DFT results

| formula | space group | system | functional | remark | result |
|---|---|---|---|---|---|
| interstitial O in a stack of orthorhombic Hf0.5Zr0.5O2 between TiN(111) electrodes | - | interface 1, 1.4 Å from the electrode's surface plane, 6.3×10¹³ /cm² | DFT-PBEsol | one site in one model; the oxide holds a little charge at the Fermi level; only its sign was checked against measurements | shift of the electron barrier (positive if the effective work function rises) -0.02 eV |
| α-aluminium oxide | No. 167 | native O interstitial (O_i), charge +1, spin 1/2, about C1 symmetry, nucleus: O with 4 Al at 1.85 to 2.06 Å, 2.2 Å from the atom with the most spin | DFT-HSE06 | - | net p spin on the atom (in its PAW sphere) 0.121 electrons |
| star-C4 adsorbed on Al/Co-terminated CoAl(110) | - | star-C4: three bare carbon atoms around a fourth | RPBE//rev-vdW-DF2 | the same calculation in rev-vdW-DF2 missed its lab check; the program warned about an electronic state | formation energy (against CH4(g) and H2(g)) 9.04 eV |
| HCl-covered hydroxylated anatase TiO2(001) (terminal OH density 4.7 nm⁻², HCl coverage 1.6 nm⁻²) | - | surface unit cell of 1.28 nm² | r2SCAN+rVV10 | - | mean Bader charge before the modification (surface Ti bonded to 1 Cl of the added atoms) 2.31 e; mean Bader charge after the modification (surface Ti bonded to 1 Cl of the added atoms) 2.32 e; mean length of the intact back bonds to O before the modification (surface Ti bonded to 1 Cl of the added atoms) 1.906 Å; mean length of the intact back bonds to O after the modification (surface Ti bonded to 1 Cl of the added atoms) 1.984 Å |
| α-gallium(III) nitride | - | missing N atom (v_N), charge +2, spin 1/2, about C3v symmetry, nucleus: N with 4 Ga at 1.89 to 1.98 Å, 1.89 Å from the atom with the most spin, mean of 6 alike | DFT-HSE06 | this charge is never the stable one | principal ¹⁴N hyperfine value (smallest in size) 2.40 MHz; principal ¹⁴N hyperfine value (middle in size) 2.43 MHz; principal ¹⁴N hyperfine value (largest in size) 6.27 MHz; core-polarization part of the isotropic ¹⁴N hyperfine coupling -1.15 MHz |
| a-InGaZnO4 at a low density of 5.24 g/cm³ | - | O atom (neighbours Ga at 1.80 Å (which has 3 O), Zn at 1.90 Å (4 O), In at 2.12 Å (5 O); 2.81 Å from the defect) at an O vacancy holding one H (charge +1; as H on metal; the missing O was bonded to 2 Ga and 1 Zn; nearest metals Ga at 1.8 Å, Ga at 1.9 Å, Zn at 2.6 Å, Zn at 3.0 Å and Zn at 3.2 Å) | r2SCAN ΔSCF | not checked against measurements; a learned potential made the glass; without the cell's charged background, about 0.2 eV higher per unit of positive charge | core-level O 1s binding-energy shift (relative to its element's mean in the defect-free film) 0.16 eV |
| the reaction CH3CH(CH3)NC(CH3)NC(CH2)CH3* → CH3CH(CH3)NC(CH3)NC(CH)CH3* + H* on Al/Ni-terminated NiAl(110) | - | - | optB88-vdW//rev-vdW-DF2 | the same calculation in rev-vdW-DF2 missed its lab check | activation barrier from the adsorbed reactant 0.78 eV |
| gaseous CHCl2I⁻ | - | doublet, in loosely held pieces, anion of: dichloroiodomethane | ωB97X-D3(BJ) | - | C-H distance 1.092 Å; shortest C-Cl distance 1.704 Å; C-I distance 3.780 Å |
| clean (100) surface of silicon with p(2×2) ordering of buckled dimers | - | Sn atom (in C6H18N3Sn; bonded to 3 N) of reacted Sn(NMe2)4 (split into C6H18N3Sn (on Si) and C2H6N (on Si)), areal coverage of 0.85 per square nanometer | HSE06 ΔSCF on r2SCAN+rVV10 geometries | not checked against measurements; other products may be lower | core-level Sn 3d5/2 binding-energy shift (relative to Sn bonded to 4 N in gaseous Sn(NMe2)4) -0.02 eV |
| reaction Ni(dmap)2(g) + 2 SiH4(g) → NiSi2(s) + CH3N(CH3)CH2C(CH3)O(g) + CH3NCH2(g) + 3/2 C2H2(g) + 11/2 H2(g) + H2O(g) | - | dmap: 1-dimethylamino-2-propoxide | rev-vdW-DF2 | this method missed its lab check, putting depositions too far uphill | electronic reaction energy 4.03 eV; reaction free energy with each gas at 1 bar (200 °C) -1.80 eV; reaction free energy with each gas at 1 bar (300 °C) -2.84 eV; reaction free energy with each gas at 1 bar (400 °C) -3.90 eV |
| α-AlF3(01-12) with a single AlF3 ad-unit | - | ligand transfer F* + HCl → Cl* + HF, which hands Cl to the added Al atom (originally bonded to 5 F), surface unit cell of 1.92 nm² | HSE06-D3(BJ)//r2SCAN+rVV10 | not checked against measurements | adsorption energy before reaction (negative if bound) -0.96 eV; reaction energy (from the separated reactants to the separated products) 0.22 eV; reaction energy (from the separated reactants to the adsorbed products, before desorption) 0.02 eV; desorption energy of the gaseous product 0.20 eV |
| gas-phase dissociative ionization e⁻ + GeMe3(SiMe3) → GeMe2(SiMe3) + CH3⁺ + 2 e⁻ | - | - | r2SCAN-D4//ωB97X-D3(BJ) | not checked against measurements | thermochemical threshold energy at 0 K 13.15 eV |
| gas-phase ligand exchange Pt(CH3)3Cp + SiH2Cl2 → Pt(CH3)2CpCl + SiH2ClCH3 | - | - | ωB97X-D3(BJ) | - | reaction entropy at 298 K and 1 bar -12.3 J/(mol K); zero-point contribution to the reaction enthalpy -0.2 kJ/mol |
| hydroxylated m-ZrO2(-111) slab carrying 4.5 bridging OH per nm² | - | full inhibitor layer of butylphosphonic acid (bound by BuPO3H2 + OH* → PC4H10O3* + H2O), 1.33 nm² supercell, coverage of 4.5 molecules/nm² | rev-vdW-DF2//r2SCAN+rVV10 | r2SCAN+rVV10 missed its lab check on layers' densities and losses | mean reaction energy per molecule -1.55 eV; reaction energy of putting back the most weakly held molecule -1.32 eV |
| clean Ru(0001) | - | band of the rock of CH3 bonded to N (mixed with the antisymmetric N-C stretch of CH3 bonded to N; the 2nd highest in wavenumber of 4 such; 13 modes per cell) at the reacting site after the step Hf(NMe2)4 → Hf(NMe2)3* + NMe2*, 1.0 nm² supercell | r2SCAN+rVV10 | such values missed their lab check in r2SCAN+rVV10; the product may have lower forms | harmonic wavenumber of the band's lowest mode 1046 cm-1; harmonic wavenumber of the band's highest mode 1145 cm-1 |
| a-In–Ga–Zn–O with cation ratio In:Ga:Zn = 2:2:1 | - | O atom (bonded to 2 Ga and 1 Zn at 1.80 to 1.92 Å), pristine structure from quench run 7 | LAK on r2SCAN geometries | such values missed their lab check; a learned potential made the glass | quadrupole coupling C_Q of ¹⁷O 4.72 MHz |
| wurtzite Zn0.67Mg0.33O with Sc on 4.17% of the cation sites and compensating vacancies on 2.08% of the cation sites | - | stress-free, one quasi-random Zn29Mg16Sc2O48 cell, single domain | DFT-HSE06 | not checked against measurements; functionals disagree widely | piezoelectric constant e33 2.46 C/m² |
| isolated Sc⁰–In⁰ atom pair | - | lowest-lying state found, central collision (b = 0), energy in the centre-of-mass frame | scalar-relativistic LDA | not checked against measurements | distance of closest approach (at 1 eV) 2.051 Å; distance of closest approach (at 3 eV) 1.907 Å; distance of closest approach (at 10 eV) 1.666 Å; distance of closest approach (at 30 eV) 1.402 Å; distance of closest approach (at 100 eV) 1.095 Å; distance of closest approach (at 300 eV) 0.832 Å |
| cadmium selenide | No. 216 | antiphase domain boundary on (110), laterally displaced from the ideal structure | LDA on r2SCAN geometries | not checked against measurements | fault energy 1338 mJ/m² |
| W(110) with 0.9 Br per nm² on its terrace | - | etch step *WBr2 + *Br → WBr3(g) (the W is an adatom, and takes Br from the terrace), 1.13 nm² cell | RPBE//r2SCAN+rVV10 | not checked against measurements | activation barrier 1.26 eV; reverse barrier (from the adsorbed products) 0.40 eV |
| β-Si3N4(0001) with 6.0 NH2 and 6.0 NH per nm² | - | etch step ClF3(g) → ClF2 (near the surface, with no covalent bond to it) + F (held as an anion, near the surface but with no covalent bond to it), with none of the surface's bonds parted (the first reaction of ClF3 near the Si-N back bond (to *NH) of (*N)2(*NH)SiF), 1.50 nm² cell | r2SCAN+rVV10 | - | zero-point correction to the adsorption energy before reaction 0.01 eV; zero-point correction to the reaction energy (from the separated reactants to the product) -0.04 eV |
| Y_Hf + V_O complex at the (010)-plane 180° domain wall in Pca2₁ orthorhombic HfO2 | - | DW with no tetragonal-mode reversal or polar-layer shift, charge state +1, complex at (0, 0, 0) and (0.25, -0.25, -0.25) of the nonpolar parent, 3-coordinate O site, 53 Å² of DW per complex | r2SCAN+rVV10 | not checked against measurements; uncorrected for its images' field, which can attract the wall; the defect changes its form as the wall passes | size of its energy difference between the two domains 0.111 eV |
| elementary step CH3C(CH2)CH3* + * → CH3C(CH)CH3* + H* on Cu(111) | - | - | rev-vdW-DF2 | - | C-H distance in the transition state (breaking bond) 1.70 Å; magnitude of the transition state's imaginary frequency (rigid slab) 1050 cm-1; net Bader charge on the adsorbate in the transition state -0.28 e; zero-point correction to the forward barrier -0.20 eV |
| Si2N2O | Cmc21 | vacancy of O, charge -1, spin 1/2, about C1 symmetry, nucleus: Si with 1 O at 1.63 Å and 3 N at 1.72 to 1.74 Å, 4.85 Å from the atom with the most spin | DD-PBE0 on HSE06 geometries | - | net spin on the atom (in its Voronoi cell) 0.010 electrons |